Simulation summary

r²SCAN+rVV10 predicts that MoCl5 adsorbed on a full inhibitor layer of trimethoxy(propyl)silane (bound by Si(nPr)(OMe)3 + H* → SiC5H13O2* + CH4O; 1.8 per nm²), less one molecule per cell, on TiN(111) terminated by a full O overlayer where the next N plane would sit, with one H per three O (slab cell with a surface area of 1.62 nm²) (remark: not checked against measurements; the adsorbed precursor is ionized, so this holds only at about one per cell) has an adsorption energy of the intact molecule, negative when bound of -2.48 eV.
optB88-vdW//r²SCAN+rVV10 predicts that MoO2Cl2 adsorbed on a full inhibitor layer of 1,2,4-triazole (bound by triazole + OH* → C2H2N3* + H2O; 3.4 per nm²), less one molecule per cell, on amorphous SiO2 with 4.1 OH per nm² (1.45 nm² cell) (remark: not checked against measurements; one patch of a glass that a learned potential made; the slab has a lower form) has an adsorption energy of the intact molecule, negative when bound of -1.09 eV.
r²SCAN+rVV10 gives tricarbonyl(cycloheptatriene)molybdenum adsorbed on a full inhibitor layer of aniline (bound by aniline → C6H6N* + ½ H2; 2.6 per nm²), less one molecule per cell, on clean (110) facet of Mo (slab cell with a surface area of 1.54 nm²) (remark: not checked against measurements; the adsorbed molecule has taken so much charge that it has all but reacted) an adsorption energy of the intact molecule, negative when bound of -5.34 eV.
RPBE//r²SCAN+rVV10 gives MoCl5 adsorbed on clean (110) facet of W (slab cell with a surface area of 1.13 nm²) (remark: not checked against measurements; a lower, reacted state exists) an adsorption energy of the intact molecule, negative when bound of -4.13 eV.
rev-vdW-DF2//r²SCAN+rVV10 gives pyrrole adsorbed on clean (111) facet of Cu (slab cell with a surface area of 0.88 nm²) (remark: this method missed its lab check on desorption) an adsorption energy of the intact molecule, negative when bound of -0.64 eV.
HSE06-D3(BJ)//r²SCAN+rVV10 predicts that HfCl4 adsorbed on a full inhibitor layer of butylphosphonic acid (bound by BuPO3H2 + OH* → PC4H10O3* + H2O; 4.7 per nm²), less one molecule per cell, on a-Ta2O5 (4.7 OH/nm²) (slab cell with a surface area of 1.27 nm²) (remark: not checked against measurements; includes a rearrangement of the surface; one patch of a glass that a learned potential made; the reference layer relaxed to a lower form; the slab has a lower form) has an adsorption energy of the intact molecule, negative when bound of -1.74 eV.
optB88-vdW//r²SCAN+rVV10 gives tetrakis(ethylmethylamido)hafnium adsorbed on a full inhibitor layer of (dimethylamino)trimethylsilane (bound by SiMe3(NMe2) + H* → SiC3H9* + C2H7N; 2.5 per nm²) on a-HfO2 (6.7 OH/nm²) (slab cell with a surface area of 1.19 nm²) (remark: not checked against measurements; one patch of a glass that a learned potential made) an adsorption energy of the intact molecule, negative when bound of -1.31 eV.
HSE06-D3(BJ)//r²SCAN+rVV10 gives H2 adsorbed on amorphous Si3N4 with 4.3 NH2 and 4.3 NH per nm², carrying the product of Mo(C6H6)2 → Mo(C6H6)* + C6H6 (slab cell with a surface area of 1.16 nm²) (remark: not checked against measurements; includes a rearrangement of the surface; one patch of a glass that a learned potential made; the adsorbed molecule has a nearly broken bond; the precursor's own reaction is doubtful; the slab has a lower form) an adsorption energy of the intact molecule, negative when bound of -0.19 eV.
rev-vdW-DF2//r²SCAN+rVV10 predicts that tetrakis(dimethylamido)hafnium adsorbed on a full inhibitor layer of aniline (bound by aniline + OH* → C6H6N* + H2O; 3.6 per nm²), less one molecule per cell, on native oxide of Co metal (wurtzite CoO(0001) model, 5.7 bridging OH groups per nm²) (slab cell with a surface area of 1.40 nm²) (remark: not checked against measurements; includes a rearrangement of the surface; this method nearly closes the oxide's gap) has an adsorption energy of the intact molecule, negative when bound of -0.88 eV.
r²SCAN+rVV10 gives tricarbonyl(trimethylenemethane)ruthenium adsorbed on a full inhibitor layer of 3-hexyne (bound by hexyne → C6H9* + ½ H2; 3.2 per nm²), less one molecule per cell, on clean (0001) facet of Ru (slab cell with a surface area of 1.57 nm²) (remark: not checked against measurements) an adsorption energy of the intact molecule, negative when bound of -0.55 eV.
optB88-vdW//r²SCAN+rVV10 gives HfCl4 adsorbed on hydroxylated hexagonal La2O3(0001) (10.0 OH/nm²) (slab cell with a surface area of 1.20 nm²) (remark: not checked against measurements; includes a rearrangement of the surface; the slab has a lower form; the surface has many forms, and lower ones may exist) an adsorption energy of the intact molecule, negative when bound of -3.64 eV.
r²SCAN+rVV10 predicts that BCl3 adsorbed on silicon (100) surface, 2×1 dimer reconstruction, with one chlorine atom on each dimer atom (slab cell with a surface area of 1.18 nm²) (remark: not checked against measurements) has an adsorption energy of the intact molecule, negative when bound of -0.25 eV.
ωB97M-V//r²SCAN+rVV10 predicts that WOCl4 adsorbed on a-Al2O3 (7.2 OH/nm²) (slab cell with a surface area of 1.11 nm²) (remark: not checked against measurements; includes a surface proton's move; one patch of a glass that a learned potential made; the slab has a lower form) has an adsorption energy of the intact molecule, negative when bound of -1.88 eV.